First-principles data

V₂N in P3̄1m, gold impurity atoms dissolved, chemical potentials bounded by the elemental phases or spontaneous vacancy formation, competing compounds not considered | RPBE on r2SCAN geometries (remark: not checked against measurements) | equilibrium activation energy of diffusion as an interstitial, from its most stable site (V-rich): 4.07 eV | equilibrium activation energy of diffusion as an interstitial, from its most stable site (N-rich): 5.35 eV
NbN in P6̄m2, iridium impurity atoms dissolved, chemical potentials bounded by the elemental phases or spontaneous vacancy formation, competing compounds not considered | RPBE on r2SCAN geometries (remark: not checked against measurements) | equilibrium activation energy of diffusion as an interstitial, from its most stable site (Nb-rich): 8.10 eV | equilibrium activation energy of diffusion as an interstitial, from its most stable site (N-rich): 10.01 eV
MoP in P6̄m2, rhodium impurity atoms dissolved, chemical potentials bounded by the elemental phases or spontaneous vacancy formation, competing compounds not considered | RPBE on r2SCAN geometries (remark: not checked against measurements) | equilibrium activation energy of diffusion as an interstitial, from its most stable site (Mo-rich): 5.10 eV | equilibrium activation energy of diffusion as an interstitial, from its most stable site (P-rich): 6.36 eV
TiB₂ in P6/mmm, rhenium impurity atoms dissolved, chemical potentials bounded by the elemental phases or spontaneous vacancy formation, competing compounds not considered | RPBE on r2SCAN geometries (remark: not checked against measurements; may not be converged with the cell's size; this route is in doubt) | equilibrium activation energy of diffusion as an interstitial, from its most stable site (Ti-rich): 10.13 eV | equilibrium activation energy of diffusion as an interstitial, from its most stable site (B-rich): 13.24 eV
RuSi in Pm3̄m, beryllium impurity atoms dissolved, chemical potentials bounded by the elemental phases or spontaneous vacancy formation, competing compounds not considered | PBEsol on r2SCAN geometries (remark: not checked against measurements) | equilibrium activation energy of diffusion as an interstitial, from its most stable site (Ru-rich): 5.93 eV | equilibrium activation energy of diffusion as an interstitial, from its most stable site (Si-rich): 5.01 eV
Nb in Im-3m, dissolved Zn | r²SCAN (remark: this method missed its lab check) | equilibrium activation energy of diffusion as an interstitial, from its most stable site: 2.96 eV
MoC in P-6m2, dissolved Cd, rich limits set by the pure elements or spontaneous vacancies, ignoring other compounds | RPBE on r2SCAN geometries (remark: not checked against measurements) | equilibrium activation energy of diffusion as an interstitial, from its most stable site (Mo-rich): 8.35 eV | equilibrium activation energy of diffusion as an interstitial, from its most stable site (C-rich): 8.72 eV
ZrB2 in P6/mmm, dissolved Nb, rich limits set by the pure elements or spontaneous vacancies, ignoring other compounds | optB86b-vdW on r2SCAN geometries (remark: not checked against measurements; may not be converged with the cell's size; this route is in doubt) | equilibrium activation energy of diffusion as an interstitial, from its most stable site (Zr-rich): 13.54 eV | equilibrium activation energy of diffusion as an interstitial, from its most stable site (B-rich): 16.70 eV